Calculations on a suspended 2.04 nm diameter [100]-oriented nanowire of Ta (No. 229) (60-atom repeat unit) with PBEsol on rescaled r2SCAN geometries (remark: not checked against measurements) yield an excess energy over the bulk crystal (0 K) of 0.607 eV/atom and an excess energy per nominal surface area (0 K) of 2.79 J/m².
With RPBE on rescaled r2SCAN geometries, we obtain for a free-standing 1.96 nm thick (0001) film of Ta2N (P-3m1) (12 atomic layers, both faces Ta-terminated and cut 1.26 Å above the next N layer) (remark: not checked against measurements) an excess energy over the bulk crystal (0 K) of 0.243 eV/atom and an excess energy per nominal surface area (0 K) of 2.80 J/m².
With RPBE on rescaled PBEsol geometries, we obtain for a suspended 0.48 nm diameter [100]-oriented nanowire of Ni (No. 225) (6-atom repeat unit) (remark: not checked against measurements) an excess energy over the bulk crystal (0 K) of 1.249 eV/atom and an excess energy per nominal surface area (0 K) of 2.19 J/m².
Calculations on a suspended 0.99 nm diameter [100]-oriented nanowire of tantalum nitride TaN (No. 225) (32 atoms per unit cell, composition Ta₁₆N₁₆) with PBEsol on rescaled r2SCAN geometries (remark: not checked against measurements) yield an excess energy over the bulk crystal (0 K) of 0.438 eV/atom and an excess energy per nominal surface area (0 K) of 1.65 J/m².